formula  symmetry  case  theory  remark  result
Hg₂CdMg₅Se₈  Cm  -  PET-OMAD-S (machine-learned potential)  -  atomic volume 27.0 Å3/atom
Zn₅Cu₂Rh  C2/m  neutral Zn vacancy defect (next to 4 Cu, 2 Rh and 6 Zn), calculated in a cell of 32 atoms  HSE06 hybrid DFT  -  N(E) within ~0.4 eV of E_F 0.227 states/eV per atom
monoclinic NbAlO₄  -  Al-site Zr, substitution level 1/6  evGW0@r2SCAN  -  calculated width of the largest electronic gap close to E_F 3.999 eV; calculated energy gap between occupied and unoccupied states 1.268 eV
Chevrel-phase Mo₃Te₄  -  Te-site B (3-fold site), substitution level 1/16  BLYP  -  calculated energy gap between occupied and unoccupied states 0.000 eV
InAlCl6  C2  sheet, 1 layer  MACE-MPA-0+D3(BJ) (machine-learned potential)  -  formation energy per atom -1.48 eV atom⁻¹
Ga₃FeNb₂  P6₃/mmc  -  PET-OMat-S (machine-learned potential)  without LO-TO splitting  highest-frequency Γ mode without LO–TO splitting 348 cm-1
Rh₄TiHf₃Si₄  Pm  -  r2SCAN meta-GGA  -  speed of sound (shear waves, polycrystal) 3.247 km s⁻¹; θ_D from elastic constants 433.6 K
SnCuCa  Pnma  neutral native Ca interstitial, relative to the pure elements, supercell of 24 atoms  DFT (PBEsol)  -  defect formation enthalpy ΔH_f 2.55 eV